Calculated properties

The phosphorus-phosphorus pair (P_Ge–P_Si) in zinc-blende SiGe (an ordered alloy, charge +1, spin 1/2, about C3v symmetry, nucleus: P with 3 Si at 2.30 Å, part of the defect, 2.68 Å from the atom with the most spin) was studied in PBEsol on HSE06 geometries, where its local spin population from Voronoi analysis equals 0.237 electrons.